Calculated properties

crystal  symmetry  method  Tc with μ* = 0.10 [K]  Tc with μ* = 0.16 [K]
indium sulfide (In3S4)  Fd-3m  r²SCAN  14  11
intermetallic Y4Ag3Al  P4/mmm  r²SCAN  0.85  0.21
lanthanum magnesium arsenide (La6Mg23As)  Fm-3m  r²SCAN  0.81  0.16
hafnium gallium carbide (Hf2GaC)  P6_3/mmc  PBEsol + SOC  0.00  0.00